Simulation summary

1. host-network oxygen near the interface of a-InGa₃Zn₂O₈ covered by a-HfO₂, 3.4 Å into the amorphous HfO2 from interface 1, total charge +1, reaction: O-H → H on another O, sought towards the channel's middle: r²SCAN (remark: one path at one site in one model; an end point may not be fully relaxed; may include a change elsewhere in the stack; not checked against measurements) Ea (forward) 0.61 eV
2. a Si dangling bond (backed by three O) near the interface of SiO2 on Si(001) (model 2), 2.6 Å into the amorphous SiO2 from interface 1, total charge 0, reaction: Si• + H2O → Si-OH + H: HSE06 (remark: one path at one site in one model; not checked against measurements) Ea (forward) 1.02 eV, energy of the transition state relative to the final state 1.37 eV, reaction energy -0.35 eV
3. Si dangling bond (backed by two O and one Ge) near the interface of SiO2 on Ge(001), 1.1 Å into the amorphous SiO2 from interface 2, total charge +1, reaction: Si-H + H in a bond of the channel → bare Si + H2: r²SCAN (remark: one path at one site in one model; the bonds that change differ from those named; more than one step, with one saddle converged; the same calculation in HSE06 missed its lab check) Ea (forward) 1.80 eV, energy of the transition state relative to the final state 2.25 eV
4. normal Hf-O bond near the interface of a-HfO₂ on a-InGaZn₄O₇, 1.7 Å into the amorphous HfO2 from interface 2, total charge 0, reaction: Hf-O + H2 → Hf-H + H-O: HISS (remark: one path at one site in one model; not checked against measurements) Ea (forward) 0.41 eV, energy of the transition state relative to the final state 0.71 eV, reaction energy -0.30 eV
5. V_O near the a-Al₂O₃/a-InGaZn₄O₇ interface, 6.7 Å into the amorphous InGaZn4O7 from interface 2, total charge 0, reaction: the O vacancy + H2 → 2 H on its cations: r²SCAN (remark: one path at one site in one model; not checked against measurements) Ea (forward) 0.76 eV
6. near-interfacial V_O in model 2 of an amorphous SiO₂/InGaZnO₄ bilayer, both layers amorphous, 1.2 Å into the amorphous InGaZnO4 from interface 1, total charge +1, reaction: H in the O vacancy → the vacancy + H on a nearby anion: HSE06 (remark: one path at one site in one model; not checked against measurements) Ea (forward) 1.33 eV
7. a Si dangling bond (backed by two O and one Si) near the interface of SiO2 on Si0.75Ge0.25(110) strained to Si, 1.4 Å into the amorphous SiO2 from interface 1, total charge 0, reaction: Si• + H2 → Si-H + H: r²SCAN (remark: one path at one site in one model; the released atom ends up bonded, not free; the same calculation in HSE06 missed its lab check) Ea (forward) 0.84 eV, energy of the transition state relative to the final state 0.85 eV, reaction energy -0.01 eV
8. a Si dangling bond (backed by two Ge and one O) near the interface of HfO2/SiO2 on Si0.75Ge0.25(001) strained to Si, 0.4 Å into the Si0.75Ge0.25 from interface 4, the lower (001) face of Si0.75Ge0.25 against SiO2, total charge 0, reaction: Si-H + H′2 → Si-H′ + HH′: HISS (remark: one path at one site in one model; the reactants have a lower arrangement; the same calculation in HSE06 missed its lab check) Ea (forward) 1.86 eV, reaction energy -0.64 eV